First-principles data

beta-silicon carbide, B_C-B_C pair, 3C polytype, charge +1, spin 1/2, about Cs symmetry, nucleus: Si with 3 C at 1.86 to 1.90 Å and 1 B at 2.14 Å, 2.14 Å from the atom with the most spin, mean of 2 alike / PBEsol on HSE06 geometries (remark: probably depends on the cell's size; the isotropic part lacks core polarization) / ²⁹Si isotropic hf coupling (A_xx + A_yy + A_zz)/3 -3.83 MHz / ²⁹Si anisotropic HFCC A_aniso (A∥ = A_iso + 2A_aniso) -3.03 MHz
silicon (Si), Sn_Si-Pt_Si pair, charge +1, spin 1/2, about Cs symmetry, nucleus: Si with 4 Si at 2.34 to 2.36 Å, 6.14 Å from the atom with the most spin, mean of 2 alike / DD-PBE0 on HSE06 geometries (remark: the isotropic part lacks core polarization) / ²⁹Si isotropic hf coupling (A_xx + A_yy + A_zz)/3 -18.9 MHz / ²⁹Si anisotropic HFCC A_aniso (A∥ = A_iso + 2A_aniso) -4.99 MHz